Simulation summary

At the optPBE-vdW level, Y₃GeTe₂ (C2/m, No. 12) shows a DOS within ~0.4 eV of E_F of 0.345 states/eV per atom. At the r2SCAN level, Ta3NbAs4Se4 (C2) shows a DOS within ~0.4 eV of E_F of 0.480 states/eV per atom. At the vdW-DF level, Ca substituting for Ba (site 1 of 2) in NaBa3Ru2O9 (P-3m1) (1 in 6) shows a DOS within ~0.4 eV of E_F of 0.660 states/eV per atom. At the r2SCAN level, a Ge atom occupying a C lattice site (next to 6 Hf) in Hf₂Nb₂WC₅ (R3m, No. 160) (1 in 20) shows a DOS within ~0.4 eV of E_F of 0.275 states/eV per atom. At the HSE06 level, a neutral Rh vacancy in Sr₃Rh₂Cu (R3̄c, No. 167) (24-atom cell) shows a DOS within ~0.4 eV of E_F of 0.372 states/eV per atom. According to r2SCAN+rVV10, Ta₂NbWC₂ (P3m1, No. 156) has a DOS within ~0.4 eV of E_F of 0.322 states/eV per atom. At the HSE12s level, a neutral Ir antisite on the Rh site in IrRh (Pmmn, No. 59) (32-atom cell) shows a DOS within ~0.4 eV of E_F of 0.806 states/eV per atom. At the HSE06 level, a Mg atom occupying a Zn lattice site (site 2 of 2) in Y₄Zn₃Al (R3̄m, No. 166) (8.33% Mg) shows a DOS within ~0.4 eV of E_F of 0.583 states/eV per atom. At the r2SCAN+D3(BJ)-ATM level, MoPt9Cu2 (P4/mmm) shows a DOS within ~0.4 eV of E_F of 0.915 states/eV per atom. At the LDA level, a neutral Sb antisite on the P site in Sc₆AsP₂Sb₃ (C2/m, No. 12) (36-atom cell) shows a DOS within ~0.4 eV of E_F of 0.252 states/eV per atom. At the HSE06 level, neutral N in an interstitial position in La₃PdAl₃Si₂ (P31m, No. 157) (27-atom cell) shows a DOS within ~0.4 eV of E_F of 0.337 states/eV per atom. At the r2SCAN+SOC level, a neutral Nb vacancy in TaNbPd (P4/nmm, No. 129) (24-atom cell) shows a DOS within ~0.4 eV of E_F of 0.733 states/eV per atom.